First-principles data

RPBE//r²SCAN+rVV10 run on α-cristobalite SiO2(101) with 4.9 single silanols per nm², reaction O-H* + SiMe3(OMe) + H2O → O-SiMe3* + MeOH + H2O (first ligand exchange), 1.63 nm² cell (remark: not checked against measurements) finished: E_ads of both co-adsorbed molecules before reaction (negative if bound) = -0.36 eV, E_rxn (separated products vs. separated reactants) = -0.09 eV, reaction energy ΔE, separated reactants → separated products, at the most favorable site found = -0.09 eV, reaction energy excluding product desorption (separated reactants to adsorbed products) = -0.33 eV, combined desorption energy of both gas-phase products = 0.24 eV